DFT results

- Ag$_3$CdPt [Cm]: RPA@r2SCAN ΔH$_{mix}$ relative to PtAg$_4$ (I4/m) and PtCd$_4$ (I4/m) -58.23 meV/atom